Calculated properties

## W<sub>3</sub>MoS<sub>5</sub>Se<sub>3</sub> in #156
r2SCAN+D3(BJ) results
lattice constant a: 3.216 Å
lattice constant c: 25.30 Å
density: 7.658 g/cm³
mean distance to the nearest neighbour: 2.437 Å

## KCaBr<sub>3</sub> in #63
r2SCAN results
remark: without LO-TO splitting
highest zone-center phonon: 221 cm⁻¹